Formula & Space group & System & experimental value & Functional & Calculated bandgap [eV] \\
\hline
cubic ordered Sc0.75In0.25N & Pm-3m, no. 221 & pressure: 15 GPa & - & hybrid DFT (HSE06) & 1.13 \\
orthorhombic ZrCoH3 & Cmcm, no. 63 & +1.5% (001) biaxial strain & - & DFT (PBE) & 0.00 \\
RuS2 & Pa-3 & on the lattice of RuSe2 & unstrained RuS2 (Pa-3): band gap = 1.3 eV (indirect) & hybrid DFT (HSE06) & 1.64 \\
hexagonal NaSnN & P6_3mc, no. 186 & - & - & GW (G₀W₀@PBE) & 1.63 \\
CoFe & Cmmm & - & CoFe (phase not stated): band gap = 0 eV (metallic, no gap) & DFT (PBEsol) & 0.00 \\
Pb2BiNbO6 & Pmm2 & - & - & r²SCAN+rVV10 & 1.57 \\
h-BN & P6_3/mmc, no. 194 & - & band gap = 6.4 eV (hexagonal, approximate) & vdW-DF-cx & 3.10 \\
MnP-type NiSi & Pnma, no. 62 & - & band gap = 0 eV (metallic, no gap) & DFT (r2SCAN) & 0.00 \\